Calculated properties

Crystal	Symmetry	Case	Functional	Remark	N(E) within ~0.4 eV of EF [states/eV per atom]
NbWS4	-	P substituting for S (next to 1 Nb and 2 W) in a sheet, 6.25% P	GGA-PBE	-	0.495
B20 PtAl	P213	neutral B interstitial, 32-atom cell	GGA-PBEsol	-	0.192
W2ReO9	P-3m1	Ta replacing W, 16.7% Ta doping	GGA-PBEsol	doubtful	0.127
TaMoS4	P-6m2	neutral S-on-Mo antisite defect, 24-atom host supercell	optB86b-vdW	-	0.457
Sn3Ge2Si	P3m1	neutral vacant Ge site (next to 1 Ge and 3 Si), 24-atom host supercell	GGA-PBEsol	-	0.302
tantalum(IV) sulfide	-	nanosheet	r2SCAN meta-GGA	doubtful	0.591
HfTi2N3	P-3m1	Zr replacing Hf, substitution level 1/4	GGA-PBE	-	0.381
TaMoCo4	F-43m	Au replacing Co, substitution level 1/16	r2SCAN meta-GGA	-	1.424
RuCoAl2	R-3m	Sn replacing Al (next to 2 Co and 6 Ru), 25% Sn doping	r2SCAN+rVV10	-	0.237
palladium	-	substitutional Ag atom, 3.7% Ag doping	GGA-PBEsol	doubtful	1.508
TaW3S6Te2	P3m1	I substituting for Te (9-fold site), 1 in 6	r2SCAN+D3(BJ)	doubtful	0.170
WSiC2	R3m	neutral Si-on-C antisite defect (4-fold site), 28-atom host supercell	GGA-PBEsol	-	0.442
Li2Si	R-3m	-	revPBE	-	0.188
MgCu3S2Se2	P3m1	Bi replacing Mg, substitution level 1/4	GGA-PBEsol	-	0.559
Ca2Cd6SiGe	P4mm	In replacing Cd (next to 6 Cd, 1 Ge and 1 Si), 16.7% In doping	r2SCAN meta-GGA	-	0.356
CSi5	Amm2	-	AM05	-	0.110
MoAl5	P6322	neutral vacant Al site (site 2 of 3), 48-atom host supercell	rev-vdW-DF2	doubtful	0.281
TiMo3S8	P-6m2	-	LAK	-	0.112
RuNi2Si3	P-4m2	-	WC	-	0.614
Sn2SiGe3	P3m1	In replacing Sn (site 2 of 2), 25% In doping	r2SCAN meta-GGA	-	0.166
rock-salt LaTe	Fm-3m	Cl substituting for Te, 1 in 16	rSCAN	-	0.692
SnGe2Si2	Cm	-	r2SCAN meta-GGA	-	0.073
Zr3Si3N8	R-3m	-	rSCAN	-	0.045
omega-titanium	-	-	GGA-PBEsol	-	1.147